{"compound": "Mg3ZnO4", "space_group": "Cmmm", "method": "r²SCAN", "lattice constant a [Å]": 5.965, "lattice constant b [Å]": 8.441, "lattice constant c [Å]": 2.987}
{"compound": "Ni2MnFe(110) surface", "space_group": "P4/mmm", "system": "film thickness 7.4 Å", "method": "PET-OMat-S (machine-learned potential)", "surface energy [J/m2]": 2.15}
{"compound": "NbW2Mo3(100) surface", "space_group": "C2/m", "system": "film thickness 4.7 Å", "method": "r²SCAN", "density of states within about 0.2 eV of the Fermi level [states/eV per atom]": 1.181}
{"compound": "ordered Hf0.5Ti0.5Si2", "space_group": "Amm2", "system": "neutral Ti_Si (site 3 of 4), 30-atom supercell, referenced to the pure elements", "method": "GGA-PBEsol", "defect formation energy [eV]": 1.30}
{"compound": "Ga2Al2SiO8", "space_group": "C2/m", "method": "GGA-PBEsol", "bulk modulus [GPa]": 182}
{"compound": "BaC2N2S2", "space_group": "C2/c", "system": "neutral N vacancy, 28-atom cell, from the pure elements", "method": "GGA-PBEsol", "defect formation energy [eV]": 3.62}
{"compound": "Ga4PN3", "space_group": "P-43m", "system": "neutral N_P, 64-site supercell", "method": "r²SCAN", "mean outward shift of the defect site's first shell of neighbours [Å]": -0.239, "largest shift of a host atom [Å]": 0.239}
{"compound": "Zn3Al2SnO8", "space_group": "Cm", "system": "Si_Al (site 2 of 2), 1 in every 4 substituted", "method": "r2SCAN+SOC", "computed widest gap near the Fermi level [eV]": 2.047, "computed gap between filled and empty levels [eV]": 0.000}